Computed values

Compound  Symmetry  Functional  Mean bond length between the La site and its 12 nearest neighbours [angstrom]
SrLaAu2Ga2  P-3m1  PBEsol  3.212